First-principles data

Formula, Case, Functional, Remark, "Energy required for removal at the least strongly held site found, any ligands being taken from the surface [eV]"
"iridium (111) surface, bare before adsorption, with 7.9 × 10¹⁴ Cl atoms/cm² adsorbed", "removal of one surface atom as IrCl(g), 0.76 nm² supercell", rev-vdW-DF2//r2SCAN+rVV10, not checked against measurements; an upper bound, 7.17
"bare buckled-dimer Si(100), p(2×2) cell, following HBr adsorption to 6.8 × 10¹⁴ molecules cm⁻²", "removal of one surface atom as SiBr4(g), 1.18 nm² supercell", RPBE//r2SCAN+rVV10, "not checked against measurements; a rebuilt layer, which a real surface needn't reach; an upper bound", 1.17
rearranged configuration of a-SiO2 with surface OH after HF adsorption at 2.8 molecules/nm², "removal of one surface atom as SiF4(g), 1.45 nm² supercell", HSE06//r2SCAN+rVV10, "not checked against measurements; a rebuilt layer, which a real surface needn't reach; an upper bound; one patch of a glass that a learned potential made", 10.35
"(2×2) phase of oxygen on Ru(0001) (0.25 monolayer, threefold hcp sites) after fluorine adsorption to a coverage of 7.9 atoms nm⁻²", "removal of one surface atom as RuO2F2(g), 1.01 nm² supercell", RPBE//r2SCAN+rVV10, not checked against measurements; an upper bound, 4.79